Computed values

With r2SCAN, we obtain for KAg2SbSe4 (I-42m, no. 121) ((100) in-plane biaxial strain of -1%) a computed bandgap of 0.42 eV.